gas-phase reaction BCl3 + H2O → BCl2(OH) + HCl
functional: transition-state theory on PBE0-D3(BJ)
remark: not checked against measurements; the barrier from the reactants' complex may be much higher
log10 of the pseudo-first-order rate constant in s⁻¹ at 100 Pa of co-reactant and 200 °C: -0.5
log10 of the pseudo-first-order rate constant in s⁻¹ at 100 Pa of co-reactant and 300 °C: 0.1
log10 of the pseudo-first-order rate constant in s⁻¹ at 100 Pa of co-reactant and 400 °C: 0.6